Within r2SCAN ΔSCF on r2SCAN+rVV10 geometries, a surface Ti atom (bonded to H and 8 Si, and to C of the adsorbate; 0.1 Å above the adsorbate-free surface's top heavy atom) beside intact adsorbed InMe3 on clean C54-TiSi₂(001) slab (coverage 0.64 per nm²) (remark: its lab check passed, but had no case like this; the thin slab distorts; the surface is metastable, as it has a lower form; at best metastable, as a reacted form is lower) is found to have a Ti 2p3/2 binding energy shift relative to the substrate peak of 0.79 eV, an initial-state term of ΔE_B(Ti 2p3/2) relative to the substrate line of 1.11 eV and a final-state (screening) contribution to the Ti 2p3/2 binding energy shift from the substrate line of -0.32 eV.